Q: What does PBE0-D3(BJ)//ωB97X-D3(BJ) give for the gas-phase dissociative ionization e⁻ + TiCp2Cl → TiCpCl⁺ + Cp + 2 e⁻ (remark: not checked against measurements)?
A: The thermochemical threshold energy at 0 K is 10.31 eV.

Task: estimate the r2SCAN+rVV10 result for trimethylindium adsorbed on bare TiN(100) slab (1.16 nm² cell).
Answer: change in the cell's dipole moment on adsorption (positive if its positive end points outward) -0.12 e Å, change in work function on adsorption 0.17 eV, zero-point correction to the adsorption energy 0.04 eV and harmonic entropy of adsorption (250 °C, 1 bar) -193 J/(mol K)

Q: What does DFT-PBEsol give for layered h-ZnO (constrained to planar sheets) (clamped to the wurtzite phase's (0001) plane at +2% biaxial strain) (remark: not checked against measurements)?
A: The energy relative to the wurtzite film is 155.8 meV per formula unit.

Task: estimate the optB88-vdW//rev-vdW-DF2 result for an adlayer of N(CH3)2 on Co/Si-terminated CoSi(100) (1.17 nm² cell) (remark: not checked against measurements; the surface itself rearranges; a forced packing, past saturation).
Answer: mean formation energy per adsorbate (6.8 per nm², against CH4(g), NH3(g) and H2(g)) 2.10 eV

Q: What does r2SCAN+rVV10 give for MeNH2 adsorbed on bare Ir(111) (coverage 0.98 per nm², intact) (remark: this method missed its lab check)?
A: The adsorption energy (negative if bound) is -1.66 eV.

Q: What does r2SCAN+rVV10 give for the reaction [C5H7O2]* + Ru(chd)(CO)3 → [C5H7O2]Ru(chd)(CO)2* + CO (Ru(chd)(CO)3 = tricarbonyl(1,3-cyclohexadiene)ruthenium) at a full inhibitor layer of acetylacetone (enol) (bound by Hacac + NH2* → C5H7O2* + NH3; 3.4 per nm²), less one molecule per cell, on NH2/NH-terminated amorphous Si3N4 (4.3 NH2/nm², 4.3 NH/nm²) (1.16 nm² cell) (remark: not checked against measurements; its edge-sharing tetrahedra may be unusually reactive; one patch of a glass that a learned potential made; the separated products may be too high; the slab has a lower form)?
A: The reaction energy (from the separated reactants to the separated products) is 0.82 eV.

Q: What does ωB97X-D3(BJ) give for gaseous SbCl⁻ (doublet, anion of: antimony monochloride)?
A: The zero-point energy is 0.018 eV and the harmonic wavenumber is 296 cm-1.

Q: What does DFT-r2SCAN give for an O vacancy with added NH near the interface of amorphous Al2O3 on amorphous InGaZnO4 (0.7 Å into the amorphous InGaZnO4 from interface 2) (remark: one site in one model; a metastable level in HSE06; the glass itself may hold the carrier; the passivant doesn't stay bonded at the defect; includes a wider rearrangement of the stack; the same calculation in HSE06 missed its lab check)?
A: The transition level above valence band of amorphous InGaZnO4 (+2/+1) is 0.91 eV.